Computed values

At the PBEsol level, a (010)-oriented surface of RuCoNa₂O₄ in C2/m, No. 12 (7.6 Å thick) (remark: doubtful: it includes the strain energy of another functional's geometry) shows a surface formation energy of 1.23 J m⁻².